crystal, symmetry, case, expt., theory, remark, result
trigonal AlInCu2O4, No. 164, -, -, SevenNet-l3i5+D3(BJ) (machine-learned potential), without LO-TO splitting, top zone-centre optical mode 763 cm⁻¹
diamond cubic silicon, No. 227, -, smallest direct gap 3.4 eV (300 K), PBE+SOC, -, calculated direct band gap 2.521 eV
tetragonal ZrCo2Si2, No. 139, +1.5% (001) biaxial strain, -, r2SCAN, doubtful: it includes the strain energy of another functional's geometry, E_strain 3.301 meV/atom
SnSi2, Fm-3m, -, -, GFN1-xTB (tight binding), -, volume 22 Å^3/atom